Crystal & Symmetry & Case & lab value & Theory & Remark & Result \\
\hline
Rh$_2$InP & Pmmn, #59 & (100) face, 3.5 Å thick & - & DFT (PBEsol) & doubtful & DOS within ~0.2 eV of E$_F$ 0.397 states/eV per atom \\
CaPtPdGa$_5$ & Imm2, #44 & - & - & DFT (PBEsol) & - & DOS within ~0.2 eV of E$_F$ 0.292 states/eV per atom \\
Sc$_3$Se$_2$S & Immm, #71 & (100) face, 3.7 Å thick & - & DFT (PBEsol) & - & DOS within ~0.2 eV of E$_F$ 0.720 states/eV per atom \\
CrMnCoSi & F-43m, #216 & (110) face, 7.9 Å thick & - & BEEF-vdW & doubtful & DOS within ~0.2 eV of E$_F$ 0.734 states/eV per atom; spin polarization P close to the Fermi level 12.15 %; max. atomic spin moment m$_s$ 2.993 Bohr magnetons \\
MoRu$_3$Al$_2$ & P4/mmm, #123 & (110) face, 8.4 Å thick & - & hybrid DFT (HSE06) & - & DOS within ~0.2 eV of E$_F$ 0.372 states/eV per atom \\
La$_2$Sc & R32, #155 & (10-10) face, 3.6 Å thick & - & DFT (r2SCAN) & - & DOS within ~0.2 eV of E$_F$ 2.228 states/eV per atom \\
TaW$_4$ & I4/m, #87 & (100) face, 7.1 Å thick & - & hybrid DFT (HSE06) & - & DOS within ~0.2 eV of E$_F$ 0.602 states/eV per atom \\
UAs & Pm-3m & - & UAs (NaCl type, Fm-3m): ordered moment = 2.24 μB (for U, type IA phase, just below the 63 K moment-jump transition, neutron diffraction) & MS1 & - & DOS within ~0.2 eV of E$_F$ 2.104 states/eV per atom; mean Fermi velocity ⟨v$_F$⟩ 1.305 10⁵ m/s; spin polarization P close to the Fermi level 89.67 %; max. atomic spin moment m$_s$ 2.607 Bohr magnetons \\